Task: estimate the r2SCAN result for the 193Ir Mössbauer spectrum of CaIr3Si2 in P6/mmm.
Answer: iridium quadrupole splitting Δ 2.18 mm/s, principal EFG component Vzz at the Ir site 14.0 ×10²¹ V/m² and EFG asymmetry (Ir) 0.24

Q: What does r2SCAN give for trigonal RbNaBiF6 in P-31c?
A: The closest Bi–F contact distance is 2.14 Å, the closest Na–F contact distance is 2.31 Å and the closest Rb–F contact distance is 2.84 Å.

Task: estimate the r2SCAN result for orthorhombic TaW in Cmmm.
Answer: energy of the lowest plasmon mode 21.73 eV

Q: What does r2SCAN+rVV10 give for monoclinic Cs8I4Br3 in C2/m?
A: The calculated Eg (direct) is 0.77 eV and the calculated band-gap energy (incl. SOC) is 0.60 eV.

Task: estimate the r2SCAN+rVV10 and r2SCAN result for monoclinic ZnIn2Se2S2 in C2.
Answer: hole polaron effective mass 0.57 m_0

Task: estimate the r2SCAN result for tetragonal NaSr2AmTi4O12 in P-42m.
Answer: VBM offset between the two spin channels 1.07 eV and onset of opposite-spin states above the bottom of the conduction band 0.89 eV

Task: estimate the r2SCAN + SOC result for tetragonal Ni4Rh5 in I4/mmm.
Answer: magnetocrystalline anisotropy coefficient -1.17 MJ/m³ and magnetic anisotropy energy (MAE) -0.092 meV per magnetic atom

Q: What does r2SCAN + SOC give for monoclinic Sr2GaRuO6 in C2/m?
A: The orbital moment per Ru atom for M ∥ [−0.04 1 0.50] is -0.020 μB and the orbital moment per Ru atom for M ∥ [0.65 −0.14 1] is -0.018 μB.

Task: estimate the r2SCAN + SOC result for orthorhombic TaFeNiRu in Pmmm.
Answer: Ta orbital magnetic moment (spin quantization axis along b) -0.014 μB, Fe orbital magnetic moment (spin quantization axis along b) 0.063 μB, Ni orbital magnetic moment (spin quantization axis along b) 0.001 μB, Ru orbital magnetic moment (spin quantization axis along b) 0.014 μB and orbital moment of Fe for c-axis magnetisation 0.041 μB

Task: estimate the r2SCAN+rVV10 result for Pnma Ni2Ge(101) grown on R-3m CuRhO2(10-14) (remark: this method failed a lab check: work of separation).
Answer: W_sep 1.70 J/m²

Q: What does HSE06 + SOC give for hole transport in monoclinic Mg3PtO2(BO3)2 in C2/m?
A: The S (300 K, doping 1e+18 cm⁻³) is 667 μV K⁻¹, the S (300 K, doping 1e+19 cm⁻³) is 471 μV K⁻¹, the S (300 K, doping 1e+20 cm⁻³) is 289 μV K⁻¹ and the S (300 K, doping 1e+21 cm⁻³) is 142 μV K⁻¹.

Q: What does r2SCAN with HSE06 band edges give for Al-site Hf in monoclinic Al7BN8 in Cm (4b position, fractional coordinates 0.34, 0.24, 0.17, optimal growth conditions for forming the defect)?
A: The defect formation energy at mid-gap is 1.02 eV.

Task: estimate the r2SCAN result for Sr2HgNpO6 in C2/m.
Answer: principal EFG component Vzz at the Hg site 29.6 ×10²¹ V/m² and EFG asymmetry (Hg) 0.27

Q: What does r2SCAN+rVV10 give for Au2S in P4/nmm?
A: The principal EFG component Vzz at the Au site is -30.4 ×10²¹ V/m², the EFG asymmetry (Au) is 0.71, the magnitude of e²qQ/h at the Au site is 402 MHz and the frequency of the uppermost Au NQR line is 217 MHz.

Q: What does r2SCAN with HSE06 band edges give for O-site C in orthorhombic Zn2AlO2N in Cmc2_1 (remark: further charges may be stable)?
A: The Ec − ε(-2/-1) is 0.13 eV.

Q: What does r2SCAN give for orthorhombic HfIr6Zn5 in Cmmm?
A: The EFG asymmetry (Hf) is 0.13.

Q: What does r2SCAN with HSE06 band edges give for the IrO2–CdZnTe2(001) interface (remark: this method failed a lab check: a barrier's change between two contacts on one III–V crystal; this method failed a lab check: a barrier's change between two nitrides or other such compounds on Si or Ge)?
A: The n-type barrier height is 1.06 eV and the p-type barrier height is 0.42 eV.

Q: What does r2SCAN give for hexagonal Zr2Ir3Ga in P6_3/mmc?
A: The principal EFG component Vzz at the Ir site is -21.9 ×10²¹ V/m² and the EFG asymmetry (Ir) is 0.40.

Q: What does HSE06 give for a native Sb interstitial in monoclinic Sb2Te3 in C2/m (remark: From another starting structure this defect rearranged the whole cell, so a lower form exists, its energies are upper limits, and its levels may be wrong)?
A: The ε(+1/+3) − Ev is 0.27 eV and the Ec − ε(+1/+3) is 0.24 eV.

Q: What does r2SCAN + SOC give for tetragonal NiRhPt6 in P4/mmm?
A: The orbital moment of Ni for c-axis magnetisation is 0.037 μB, the orbital moment of Rh for c-axis magnetisation is 0.009 μB, the Ni orbital moment for magnetization along [110] is -0.016 μB and the Rh orbital moment for magnetization along [110] is 0.034 μB.

Task: estimate the GW (G0W0 from r2SCAN) result for tetragonal SrLaMgNbO6 in I-4.
Answer: calculated band-gap energy 5.59 eV

Task: estimate the r2SCAN result for cubic CsNa4Hg3F12 in Im-3.
Answer: EFG asymmetry (Hg) 0.05, magnitude of e²qQ/h at the Hg site 415 MHz and frequency of the uppermost Hg NQR line 207 MHz

Task: estimate the r2SCAN + SOC result for Ni9Al2Sb in P4/mmm.
Answer: magnetocrystalline anisotropy coefficient -0.10 MJ/m³ and magnetic anisotropy energy (MAE) -0.011 meV per magnetic atom

Q: What does r2SCAN give for orthorhombic Sr4PtZn3 in Pmm2?
A: The principal EFG component Vzz at the Pt site is 14.1 ×10²¹ V/m² and the EFG asymmetry (Pt) is 0.94.

Task: estimate the r2SCAN result for cubic Si in Ia-3 (temperature: 300 K).
Answer: frequency below which phonons contribute 50% of κL in 100 nm grains 139 cm-1 and frequency below which phonons contribute 90% of κL in 100 nm grains 321 cm-1

Task: estimate the r2SCAN+rVV10 result for La6P2N in P21/c.
Answer: EFG asymmetry (P) 0.10, principal EFG component Vzz at the N site 1.54 ×10²¹ V/m², EFG asymmetry (N) 0.21, magnitude of e²qQ/h at the N site 0.760 MHz and frequency of the uppermost N NQR line 0.610 MHz

Q: What does r2SCAN+rVV10 give for orthorhombic MgSnAsP in I2_12_12_1?
A: The root-mean-square displacement of magnesium atoms along a at 298 K is 0.115 Å, the root mean square displacement (RMSD) of Mg along the crystallographic b axis at 298 K is 0.115 Å, the root mean square atomic displacement (Mg, ∥ c, 298 K) is 0.120 Å, the root-mean-square displacement of tin atoms along a at 298 K is 0.103 Å, the root mean square displacement (RMSD) of Sn along the crystallographic b axis at 298 K is 0.100 Å and the root mean square atomic displacement (Sn, ∥ c, 298 K) is 0.096 Å.

Q: What does r2SCAN give for the Mössbauer signal from 193Ir nuclei in hexagonal Zr6IrIn2 in P-62m?
A: The iridium quadrupole splitting Δ is 7.64 mm/s, the principal EFG component Vzz at the Ir site is 49.5 ×10²¹ V/m² and the EFG asymmetry (Ir) is 0.00.

Task: estimate the r2SCAN result for tetragonal Ti2CoPt2CuAl2 in P-4m2.
Answer: magnitude of e²qQ/h at the Co site 1.33 MHz and frequency of the uppermost Co NQR line 0.281 MHz

Task: estimate the r2SCAN result for a neutral missing Zn atom in tetragonal Pd5ZnSe in P4/mmm (zinc-rich environment) (remark: ends as Pd on Zn's site beside a vacancy of Pd).
Answer: change in total magnetization 0.0 μB

Q: What does r2SCAN with HSE06 band edges give for a native Se interstitial in orthorhombic Mg3SeS2 in Immm?
A: The ZPL position for electron capture by a center of charge +1 is 2.53 eV, the lattice reorganization energy λ (e⁻ capture, initial q = +1) is 0.47 eV, the ⟨ħω⟩ (e⁻ capture, initial q = +1) is 39 meV, the PL band maximum ħω_max for radiative capture of a CBM electron in charge state +1 is 2.06 eV and the FWHM at room temperature of the luminescence from electron capture by a centre of charge +1 is 0.40 eV.

Task: estimate the r2SCAN+U result for trigonal Na3NiOs2O9 in P-3m1.
Answer: EFG asymmetry (Ni) 0.01, principal EFG component Vzz at the Os site -1.98 ×10²¹ V/m² and EFG asymmetry (Os) 0.02